First-principles data

PtInGa in F-43m
functional: r2SCAN
formation energy: -0.56 eV/atom

Ca(SCN)2 in C2/m, monoclinic
functional: r2SCAN+rVV10
formation energy: -0.48 eV/atom

ThGeH in Cmcm, orthorhombic
functional: r2SCAN
formation energy: -0.71 eV/atom

CsTaWO6 in Cm, monoclinic
functional: r2SCAN
formation energy: -2.59 eV/atom

Tl3TaTeS3 in R3m, rhombohedral
functional: r2SCAN+rVV10
formation energy: -0.68 eV/atom

Ba3SnO5 in I4cm
functional: r2SCAN+rVV10
formation energy: -2.61 eV/atom

CsTi2Bi2N in P4/mmm, tetragonal
functional: r2SCAN+rVV10
formation energy: -0.81 eV/atom

Na11Te4F3 in I4mm, tetragonal
functional: r2SCAN
formation energy: -1.69 eV/atom